Calculated properties

crystal; system; method; remark; a_iso(¹¹⁹Sn) [MHz]; anisotropic ¹¹⁹Sn hyperfine coupling constant b (A∥ = a + 2b) [MHz]
rutile tin dioxide; C substitutional on O (C_{O}), charge -1, spin 1/2, about C2v symmetry, nucleus: Sn with 5 O at 2.06 to 2.12 Å and 1 C at 2.08 Å, 2.08 Å from the atom with the most spin, mean of 3 alike; HSE06 hybrid DFT; the isotropic part lacks core polarization; 664; -13.1